First-principles data

- melt-quenched amorphous InGaZnO₄ (quench rate 3 K/ps), Ga atom (with a share of the trapped electrons; neighbours O at 1.84, 1.89 and 1.99 Å; nearest metal In at 2.81 Å; 1.64 Å from the defect) at an O vacancy (charge 0; the missing O was bonded to 2 In and 1 Ga; nearest metals Ga at 1.6 Å, In at 1.8 Å, In at 2.4 Å, Ga at 3.3 Å and Zn at 3.4 Å): r²SCAN (remark: such values missed their lab check; a learned potential made the glass) ⁷¹Ga quadrupolar coupling constant C_Q 17.9 MHz, ηQ 0.53